- Al$_{3}$Hf$_{2}$W in R$\bar{3}$m, uniaxial strain ∥ [0001]: +3%, transverse dimensions constant: PET-OMAD-S (machine-learned potential) strain energy 11.22 meV per atom, σ (uniaxial, tension positive) 6.554 GPa
- cuprostibite (Cu$_{2}$Sb): HSE N(E) within ~0.2 eV of E$_{F}$ 0.249 states/eV per atom
- Cd$_{2}$CuGaSe$_{4}$ in I$\bar{4}$, (110) in-plane biaxial strain of -1.2%: r²SCAN average volume per atom 24.8 Å^3/atom
- I$_{4}$Na$_{2}$Pb in Cmmm: GGA-PBEsol bulk elastic modulus 11 GPa
- Br$_{6}$GeK$_{2}$Pb in R3, at a pressure of 6 GPa: PET-MAD-S 1.6 (machine-learned potential) lowest zone-center optical phonon frequency (negative if imaginary) 33.31 1/cm
- Ge$_{5}$Si$_{2}$Sn in Cmm2, (001) in-plane biaxial strain of +4.5%: vdW-DF2 average volume per atom 28.1 Å^3/atom
- HfMn3CuZn in R3m: MACE-MPA-0 (machine-learned potential) average volume per atom 13.4 Å^3/atom
- BaCuSe$_{3}$Y in Cmcm, (001) in-plane biaxial strain of -1%: GGA-PBEsol (remark: without LO-TO splitting) ω$_{max}$(Γ) 207 1/cm
- BaO$_{3}$Pd in P6$_{3}$mc: HSE calculated bandgap energy 3.33 eV
- AlBiIn$_{3}$P$_{3}$ in R3m: GGA-PBEsol enthalpy of formation -0.13 eV/atom
- BaTa2As2O11 in R-3m, -1.2% biaxial strain in the (11-20) plane: GGA-PBEsol (remark: without LO-TO splitting) ω$_{max}$(Γ) 1055 1/cm
- CuF$_{3}$ in C2/m, (001) in-plane biaxial strain of -1.6%: r2SCAN+D3(BJ) largest on-site spin moment 1.206 μ_B, strain energy 3.034 meV per atom, ⟨σ$_{∥}$⟩ (tension positive) -2.564 GPa
- BrCl$_{2}$GaRb in P1: DFT-LDA (remark: doubtful: it includes the strain energy of another functional's geometry) enthalpy of mixing ΔH$_{mix}$ from the C2/m end members RbGaCl$_{3}$ and RbGaBr$_{3}$ 0.808 meV per atom
- Al$_{3}$AsGaSb$_{3}$ in Pm: HSE calculated bandgap energy 0.92 eV
- Cu$_{5}$NiPt$_{2}$ in I4/mmm: BEEF-vdW average volume per atom 13.1 Å^3/atom
- AuBaO$_{2}$ in C2/m: HSE N(E) within ~0.4 eV of E$_{F}$ 1.057 states/eV per atom